Calculated properties

La₄InGaN₂ [No. 187]
functional: r²SCAN
incompressibility: 64 GPa